DFT results

We ran HSE06 on C on N's site next to a vacancy of B in h-BN (space group P63/mmc) (at the measured lattice, charge -1, spin 1/2, about C1 symmetry, nucleus: B with 3 N at 1.46 to 1.59 Å, 3.06 Å from the atom with the most spin) (remark: a lower, rearranged state exists) and found that its ¹¹B nuclear quadrupole coupling eQV_zz/h is 3.21 MHz, its η_Q is 0.27, its Voronoi atomic spin population ρ is 0.018 electrons and its local p-channel spin population (PAW-sphere projection) is 0.007 electrons.